Task: estimate the r2SCAN+rVV10 result for a free-standing (100) film of 8 cation layers cut from rock salt (Fm-3m) MgO (2×2 cell, with 4 H2O taken up on each face per 35 Å² cell) (remark: not checked against measurements).
Answer: mean surface M–(μ_1-H2O) distance 2.20 Å and average Bader charge of surface H2O bonded to 1 cation -0.04 e